Simulation summary

PBEsol predicts that CdNa$_{2}$S$_{2}$ (P3m1) (remark: doubtful) has a static ε$_{r}$ of 11.6. PBEsol gives K3In2Br5 (I4/mmm) an electron band mass of 0.32 m₀. TM gives Mn$_{6}$N (P-31m) (biaxial ε$_{∥}$ = -1.6%, (0001) plane) a mean density of states in a window of roughly ±0.2 eV centred on E$_{F}$ of 1.067 states/eV per atom, an energy relative to the unstrained structure of 11.87 meV/atom and a mean in-plane stress σ$_{∥}$ (positive = tensile) of -11.21 GPa. MS1 gives Pd5Al3 (Cmmm) a mean density of states in a window of roughly ±0.2 eV centred on E$_{F}$ of 0.366 states/eV per atom. MACE-MPA-0 (machine-learned potential) gives Ag$_{5}$Fe$_{4}$ (I4/mmm) a G$_{VRH}$ of 29.56 GPa, a Young's modulus (Voigt–Reuss–Hill average) of 80.16 GPa, an elastic constant C$_{11}$ of 137.9 GPa, an elastic constant C$_{12}$ of 52.02 GPa, an elastic constant C$_{13}$ of 87.40 GPa and an elastic constant C$_{33}$ of 103.9 GPa. HSE12s gives Ge$_{3}$LaPt (I4mm) (remark: without LO-TO splitting) a top zone-centre optical mode of 244 cm⁻¹. r2SCAN gives Ga$_{2}$S$_{2}$Te$_{2}$Zn (C2) a lattice parameter along the a axis of 7.921 Å, a b-axis lattice constant of 10.98 Å, a unit-cell parameter c of 5.709 Å, a ρ of 4.790 g cm⁻³, an average nearest-neighbour interatomic distance of 2.407 Å and a cell angle beta (conventional cell) of 133.0 deg. HISS gives MgPtRhSc (F-43m) a ν$_{VRH}$ of 0.348.